Computed values

MgLi5 (space group P-62m, #189); OFR2; formation energy 0.0 eV per atom
Hf6CdBi2 (space group P-62m, #189); DFT-r2SCAN; formation energy -0.1 eV per atom
Tl2MgH4 (space group I4/mmm); DFT-PBEsol; formation energy 0.2 eV per atom
Ru2CuNiAl4 (space group P4mm, #99); r²SCAN+rVV10; formation energy -0.6 eV per atom
Sr3Ag2Zn2P4 (space group P-3m1, #164); vdW-DF-cx (remark: doubtful: it includes the strain energy of another functional's geometry); formation energy -0.8 eV per atom
Ti5Mn3 (space group P4/mmm, #123); PET-OMat-S (machine-learned potential); formation energy -0.2 eV per atom
Ge2ZrF8 (space group C2/m, #12); r²SCAN+rVV10; formation energy -3.0 eV per atom
D023 MnPd3 (space group I4/mmm, #139); DFT-PBEsol (remark: not the ground state); formation energy -0.2 eV per atom
MgSc2Se2S2 (space group C2); DFT-HSE06; formation energy -1.6 eV per atom
Sn4ZnTe5 (space group I4, #79); DFT-HSE06 (remark: doubtful: it includes the strain energy of another functional's geometry); formation energy -0.3 eV per atom
BaPtZnGa2 (space group I-4m2, #119); PET-OMat-S (machine-learned potential); formation energy -0.5 eV per atom
RhPt5Al4 (space group P4/mmm, #123); SOGGA (remark: doubtful: it includes the strain energy of another functional's geometry); formation energy -0.8 eV per atom
Ti4Ag3AuGa8 (space group I4/mmm, #139); MACE-MPA-0 (machine-learned potential); formation energy -0.3 eV per atom
K5CoSeO2 (space group P4/mmm, #123); DFT-HSE06 (remark: doubtful: it includes the strain energy of another functional's geometry); formation energy -1.2 eV per atom
NiAg2Mn2O6 (space group R3); DFT-HSE06; formation energy -1.2 eV per atom
Fe7Ni (space group Fm-3m, #225); DFT-r2SCAN (remark: not the ground state); formation energy 0.1 eV per atom
In2AsAl2P5 (space group I-4m2, #119); DFT-r2SCAN; formation energy -0.3 eV per atom
CeGaO3 (cerium gallate) (space group Pm-3m, #221); DFT-r2SCAN; formation energy -2.9 eV per atom
Sc2CF2 (space group P-3m1); r²SCAN+rVV10; formation energy -2.8 eV per atom
Mg2GeO4 (magnesium orthogermanate) (space group C2/m, #12); MACE-MPA-0+D3(BJ) (machine-learned potential); formation energy -2.4 eV per atom
Ru3Al2Si (space group Cmmm, #65); DFT-HSE06 (remark: doubtful: it includes the strain energy of another functional's geometry); formation energy -0.9 eV per atom
Cd5Cu (space group P4/mmm, #123); PET-OMAD-S (machine-learned potential); formation energy 0.0 eV per atom
C8H4Cr2O8P2 (space group Cmce); DFT-r2SCAN (remark: doubtful: it includes the strain energy of another functional's geometry); formation energy -0.6 eV per atom
PtCoAl (space group P-62m, #189); DFT-r2SCAN; formation energy -0.5 eV per atom